Ga3AlP2As2 [R3m] / TPSS / electron effective mass m* 0.09 m₀
GeSi3O8 [Immm], (010) plane strained biaxially by +3%, remaining dimensions unchanged / DFT (r2SCAN) / electron effective mass m* 0.38 m₀
AsI3 [R-3], -1.6% uniaxial strain along [1-100] / PBEsol+D3(BJ) / electron effective mass m* 0.66 m₀
LiYF2I2 [R3m] / optB88-vdW / electron effective mass m* 2.55 m₀